formula & system & theory & remark & Bader charge of that O [e] \\
\hline
O interstitial in amorphous InGaZnO4 & q = -1, d(O–Ga) = 1.93, 2.00 Å, d(O–In) = 2.12 Å & r2SCAN meta-GGA & a learned potential made the glass & -1.01 \\